Calculated properties

| Formula | Space group | Theory | Remark | Result | measured |
|---|---|---|---|---|---|
| YCu3ScTc3O12 | #148 | r2SCAN+U+rVV10 | - | energy of formation -2.0 eV per atom | - |
| Ti3RuGa2Ge3 | #107 | DFT-r2SCAN | - | volume 15 Å³ per atom | - |
| CdGa6GeAs8 | Imm2 | r2SCAN+rVV10 | - | energy of formation -0.3 eV per atom | - |
| Cu2Sc3S3 (112) | #139 | DFT-r2SCAN | perhaps lowered by a distortion | surface energy 0.5 J/m² | - |
| Ca2UO5 | #14 | DFT-r2SCAN | - | net moment 0.0 μB per atom | - |
| Lu5B9O21 | #13 | DFT-r2SCAN | - | energy of formation -3.1 eV per atom | - |
| Sr2LaTaO6 | P21/c | the RPA on formation and cohesion (on r2SCAN's orbitals) | - | formation energy by the RPA -3.34 eV per atom | - |
| CuAuCrO5 | #12 | r2SCAN+U | - | energy of formation -0.9 eV per atom | - |
| Rb7Mn2I11 | #5 | r2SCAN+U+rVV10 | - | density 3.75 g/cm³; energy above competing phases 39 meV/atom | - |
| CaSn6 | #166 | DFT-r2SCAN | - | energy of formation -0.2 eV per atom | - |
| Pt2Si | #139 | DFT-r2SCAN | - | energy of formation -0.8 eV per atom | formation enthalpy -213 kJ/mol (298 K) |
| BeAlBO4 | #62 | DFT-r2SCAN | - | computed band gap 7.0 eV | - |
| As4Te4 (140) | #14 | r2SCAN+rVV10 | - | surface energy 0.2 J/m² | - |
| K2TiO3 | #63 | r2SCAN+rVV10 | - | volume 16 Å³ per atom | - |
| NbCrAs2 | P-3m1 | DFT-r2SCAN | - | shear modulus 77 GPa; Young's modulus 191 GPa | - |
| RhVS4 | P4122 | r2SCAN+rVV10 | - | volume 18 Å³ per atom | - |
| MnCoSn | #63 | DFT-r2SCAN | - | net moment 0.0 μB per atom | MnCoSn (Ni2In type, P63/mmc): saturation moment per atom 0.7 μB |
| BaGa5Si3 | #2 | DFT-r2SCAN | - | energy of formation -0.2 eV per atom | - |
| Ba2Ir2S5 | P21/m | DFT-r2SCAN | - | volume 24 Å³ per atom | - |
| B1 CrN (211) | - | DFT-r2SCAN | may be polar | surface energy 3.1 J/m² | - |
| Zr3Nb2Sn2Si | Fmm2 | DFT-r2SCAN | - | shear modulus 70 GPa; Young's modulus 180 GPa | - |
| Zn2V2O7 | P-1 | DFT-r2SCAN | - | cohesive energy 5.13 eV/atom | - |
| Ta2ON2 | #62 | DFT-r2SCAN | - | energy of formation -1.8 eV per atom | - |
| TmWO3(PO4) | #166 | r2SCAN+rVV10 | 4f moments left out | net moment 0.0 μB per atom | - |
| Ca3Ru4Ge4 | #217 | DFT-r2SCAN | - | energy of formation -0.6 eV per atom | - |
| Sn3Sb2Te6 | #166 | r2SCAN with spin-orbit coupling | - | inversion energy by r2SCAN (negative if inverted) -0.46 eV | - |
| Zn2TeS | #8 | DFT-r2SCAN | - | energy of formation -0.7 eV per atom | - |
| Ba4Zn3Fe2Si3O16 | #4 | DFT-r2SCAN | - | density 4.73 g/cm³; energy above competing phases 18 meV/atom; cohesive energy 5.54 eV/atom | - |
| Mn3C | #182 | DFT-r2SCAN | - | energy of formation 0.0 eV per atom | Mn3C (Pnma): formation enthalpy -3.6 kcal/mol (298 K) |
| Ni3Pd6Te | #12 | DFT-r2SCAN | - | volume 14 Å³ per atom | - |
| GaCrMoTe4 | #160 | PET-OMat, harmonic, on a structure that the potential relaxed and DFT didn't | - | lowest optical phonon at Γ (negative if imaginary) by a learned potential -48 cm⁻¹; highest phonon at Γ without the LO shift by a learned potential 261 cm⁻¹; lowest phonon among the waves that double the cell (negative if imaginary) by a learned potential -49 cm⁻¹; most imaginary phonon (negative, or 0 if there is none) by a learned potential -49 cm⁻¹; top of the phonon spectrum by a learned potential 262 cm⁻¹ | - |
| NiMnO2 | #51 | r2SCAN+U | - | energy of formation -1.5 eV per atom | - |